barium copper silver antimonide Ba2CuAgSb2 (space group P-6m2, #187), +2% axial strain in the [11-20] direction
functional: PBEsol+U
computed energy band gap: 0.0 eV

body-centered cubic argon
functional: HSE06+D3
computed smallest direct gap: 10.18 eV
experiment: Ar (fcc, Fm-3m): band gap = 14.2 eV

Ga2Al2P3Sb (space group R3m, #160)
functional: DFT-PBEsol
atomic volume: 22 Å^3/atom

La-Pt-Al compound LaPt4Al2 (space group I4/mmm, #139)
functional: DFT (LDA)
near-Fermi-level density of states (DOS, window half-width ≈ 0.2 eV): 0.398 states/eV per atom

Cu3CS4 (space group I-42m, #121)
functional: r²SCAN+D3(BJ)-ATM
atomic volume: 15 Å^3/atom

Nb-Fe-Cu compound Nb3Fe2Cu (space group P4/mmm, #123)
functional: DFT-PBEsol
crystallographic density D_x: 8.835 g/cm3
average nearest-neighbor distance: 2.635 angstrom
length of lattice vector a: 3.058 angstrom
lattice parameter c: 9.123 angstrom
average Nb-site bond length (first coordination sphere): 2.784 angstrom

SiBiSe3 (space group R-3, #148)
functional: rev-vdW-DF2
CBM effective mass: 0.14 m_0

Cs3Cl2Br (space group P-6m2), +0.8% uniaxial strain along [0001]
functional: rSCAN
CBM effective mass: 0.41 m_0

Fe-Cr compound Fe7Cr6 (space group R-3m, #166), in the unit cell of Fe7Mo6
functional: DFT-r2SCAN
remark: doubtful
near-Fermi-level density of states (DOS, window half-width ≈ 0.4 eV): 0.942 states/eV per atom
spin polarization near the Fermi level: 0.38 %
maximum site-projected spin moment: 2.756 μ_B

ordered TiSi0.5Ge0.5 (space group C2/m, #12), under biaxial strain of +0.5% in the (100) plane
functional: DFT-r2SCAN
longest Ge–X distance (X = first-shell neighbor): 3.147 angstrom

AuCuO (space group P21/m)
functional: DFT-r2SCAN
computed smallest direct gap: 0.355 eV

Cr3Au5 (space group Cmmm)
functional: PET-OMat-S (machine-learned potential)
remark: not the ground state
atomic volume: 17 Å^3/atom